Crystal	System	Functional	Remark	IR intensity loss per cell (equivalent single line of the same peak height) [km/mol]
amorphous SiO2 surface model (OH coverage = 4.1 nm⁻²)	loss peak (mostly the O-H stretch of hydrogen-bonded OH bonded to Si) in the infrared difference spectrum (after less before, reacting groups only, field normal to the surface, 20 cm-1 line width) of the step O-H* + O-SiCl3* → (O)2SiCl2* + HCl (earlier: SiCl4 binds at O-H and loses Cl as HCl), 1.5 nm² cell	r2SCAN+rVV10	not checked against measurements; one small patch, and a learned potential made the glass; the product may have lower forms	32
H-passivated Si(100)-2×1 surface made up of H–Si–Si–H dimers	loss peak (mostly the Si-H stretch of SiH bonded to three Si) in the infrared difference spectrum (after less before, reacting groups only, field normal to the surface, 20 cm-1 line width) of the step Si-H* + MoCl5 → Si-MoCl4* + HCl, 1.2 nm² cell	r2SCAN+rVV10	not checked against measurements; this method's intensities are noisy on Si and Ge, and weak ones by twofold or more; the product may have lower forms	85